Computed values

orthorhombic SrCa6Mg6 (space group Immm, orthorhombic); DFT (r2SCAN); average partial charge on strontium by Bader partitioning 1.14 e; average partial charge on calcium by Bader partitioning 1.11 e; average partial charge on magnesium by Bader partitioning -1.30 e
tetragonal Mo2RhPd (space group P4/mmm, tetragonal); DFT (r2SCAN); NN Mo–Mo separation 2.71 angstrom; NN Pd–Pd separation 2.71 angstrom; NN Rh–Rh separation 2.71 angstrom
triclinic C18H18ClNOS (space group P-1, triclinic); r2SCAN+rVV10; calculated minimum direct energy gap 2.39 eV
K3Ag2NiBr9 (space group P21/m); hybrid DFT (HSE06); largest sphere-integrated Ni moment magnitude 1.54 μB; largest sphere-integrated Ag moment magnitude 0.20 μB; largest sphere-integrated Br moment magnitude 0.17 μB
TiNiP (space group P-62m); DFT (r2SCAN); λ_dip (reflectance) 670 nm; reflectance at the dip 45 %
monoclinic LiTlHgS2 (space group C2/m, monoclinic); hybrid DFT (HSE06); calculated minimum direct energy gap 2.15 eV; calculated SOC-corrected band gap 1.63 eV; calculated minimum vertical band gap in the presence of SOC 2.07 eV
Ca2LaIn9 (space group P4/mmm); DFT (r2SCAN); maximum ρλ over the transport axes 14.7 ×10⁻¹⁶ Ω m²
orthorhombic SrAgIn2 (space group Cmcm, orthorhombic); DFT (r2SCAN); calculated E_g 0.00 eV
triclinic CdH10C8O12 (space group P-1, triclinic); r2SCAN+rVV10; rigidity modulus 15.2 GPa; elastic modulus 39.3 GPa; lateral contraction ratio ν 0.29; crystallographic density D_x 2.33 g/cm^3; bulk modulus −V(∂P/∂V) 22.3 GPa; universal anisotropic index 5.3
hexagonal TiNiC (space group P-62m, hexagonal); DFT (r2SCAN); ε_2 at 3 eV excluding the intraband (Drude) term 21; ε_2 at 5 eV excluding the intraband (Drude) term 10
tetragonal KBaNpS4 (space group I4mm, tetragonal); r2SCAN+rVV10; average QTAIM atomic volume of K 22.6 Å3; average QTAIM atomic volume of Ba 29.5 Å3; average QTAIM atomic volume of Np 17.4 Å3; average QTAIM atomic volume of S 34.6 Å3
cubic CrFe7 (space group Fm-3m, cubic); DFT (r2SCAN); chromium 3d occupation number per atom 5.0; centroid of the occupied Cr 3d PDOS (E_F = 0) -2.89 eV; iron 3d occupation number per atom 6.7; centroid of the occupied Fe 3d PDOS (E_F = 0) -2.76 eV
monoclinic GdSbO4 (space group P2_1/c, monoclinic); DFT (r2SCAN); minimum Sb–O interatomic distance 1.94 angstrom; minimum Gd–O interatomic distance 2.25 angstrom
hexagonal Np(BF4)3 (space group P6_3/m, hexagonal), Np-237 Moessbauer spectrometry; DFT (r2SCAN); Np Mössbauer isomer shift with respect to NpAl2 41 mm/s
trigonal BaNpTcO6 (space group P312, trigonal); r2SCAN shifted to the HSE06 gap; ordinary-ray index of refraction at a wavelength of 589 nm 2.57; refractive index n_c at 589 nm 2.04
Ti3WMn2 (space group P4/mmm); DFT (r2SCAN); mean imaginary part of the interband dielectric function from 800 to 2500 nm 46